DFT results

Calculations on a free-standing (101) film of 5 cation layers cut from tetragonal (P42/nmc) ZrO2 (indexed on a 3.6 × 3.6 × 5.2 Å cell, with 1 H2O taken up on each face per 45 Å² cell) with r2SCAN+rVV10 (remark: not checked against measurements) yield a surface stress f along the 7.19 Å cell axis (f > 0 for tension) of 2.16 N/m, a surface stress τ transverse to the 7.19 Å unit-cell edge (τ > 0 tensile) of 3.24 N/m and an absolute off-diagonal component of the surface stress tensor, with one axis along the 7.19 Å cell edge of 0.99 N/m.